Calculated properties

- monoclinic zirconium dioxide [No. 14], As_O defect, 4e site, 3 Zr + 1 O neighbors, mean distance 2.21 Å: DD-RSH-CAM nearest-neighbour As–Zr distance, charge state -1 2.48 angstrom, displacement of As from the lattice site in charge state -1 1.03 angstrom